Compound & Symmetry & Case & Theory & Remark & Substitution energy [eV] \\
\hline
AlPtHf & P$\bar{6}$2c & scandium-for-hafnium substitution, sublattice concentration 1/12 & r²SCAN & - & -0.3 \\
InScYN$_3$ & C2 & cadmium-for-indium substitution (site 1 of 2), sublattice concentration 1/6 & r²SCAN & - & 1.7 \\
Ag (elemental silver) & Fm$\bar{3}$m & substitutional lead dopant, sublattice concentration 1/27 & LDA & doubtful: it includes the strain energy of another functional's geometry & 0.5 \\
SnNiY & P31m & aluminum-for-tin substitution, sublattice concentration 1/9 & r2SCAN+rVV10+SOC & doubtful: it includes the strain energy of another functional's geometry & 0.4 \\
Zr3Mo3N4 & R32 & Ti substituting for Zr, 1 in 12 & HSE & - & -0.1 \\
Tl$_4$HgS$_2$ & P$\bar{1}$ & iodine-for-sulfur substitution, sublattice concentration 1/10 & HSE & doubtful & 0.3 \\
half-Heusler TiPtGe & F-43m & Zr substituting for Pt, 1 in 8 & r²SCAN & doubtful & 5.7 \\
AgNO$_3$ (silver(I) nitrate) & R$\bar{3}$c & copper-for-silver substitution, sublattice concentration 1/6 & GGA-PBEsol & - & 0.0 \\
gamma-indium(II) selenide & R3m & gallium-for-selenium substitution (site 2 of 2), sublattice concentration 1/14 & r2SCAN+D3(BJ) & - & 3.3 \\
LiInSe2 & I41/amd & Cl substituting for Se, 1 in 16 & r2SCAN+rVV10 & - & -1.1 \\
Pt$_6$YB$_2$ & P$\bar{3}$1m & chlorine-for-boron substitution, sublattice concentration 1/6 & PET-OMAD-S (machine-learned potential) & - & 1.4 \\
Cu$_3$Pt$_4$Cr & C2/m & nickel-for-copper substitution (next to 4 Cr and 8 Pt), sublattice concentration 1/12 & GGA-PBEsol & - & 0.0 \\